{"compound": "Hf6C5", "space_group": "No. 12", "system": "substitutional Cl impurity at the C site (site 3 of 3), 6.67% Cl substitution", "method": "DFT (PBEsol)", "density of states within about 0.4 eV of the Fermi level [states/eV per atom]": 0.276}
{"compound": "MgScB4", "space_group": "Pmmm", "system": "neutral Mg vacancy, 24-atom cell", "method": "DFT-LDA", "density of states within about 0.4 eV of the Fermi level [states/eV per atom]": 0.208}
{"compound": "TiNb2MoSi8", "space_group": "No. 21", "method": "r2SCAN meta-GGA", "density of states within about 0.4 eV of the Fermi level [states/eV per atom]": 0.338}
{"compound": "SrInAl2As", "space_group": "No. 156", "system": "substitutional Sb impurity at the As site, 1 of 6 replaced", "method": "optB86b-vdW", "density of states within about 0.4 eV of the Fermi level [states/eV per atom]": 0.368}
{"compound": "copper monoxide (CuO)", "space_group": "No. 131", "method": "DFT (PBEsol)", "density of states within about 0.4 eV of the Fermi level [states/eV per atom]": 0.572}
{"compound": "anti-ThCr2Si2-type La2BiO2", "method": "DFT (PBEsol)", "density of states within about 0.4 eV of the Fermi level [states/eV per atom]": 0.169}
{"compound": "ZrTiGe2Si2", "space_group": "No. 5", "system": "substitutional Cu impurity at the Si site (14-fold site), 1 of 12 replaced", "method": "DFT (PBEsol)", "density of states within about 0.4 eV of the Fermi level [states/eV per atom]": 0.433}
{"compound": "YMn6Sn2Ge4", "space_group": "No. 187", "method": "DFT (PBEsol)", "density of states within about 0.4 eV of the Fermi level [states/eV per atom]": 0.572, "spin polarisation near the Fermi level [%]": 3.47, "largest spin moment on one atom [μB]": 2.112}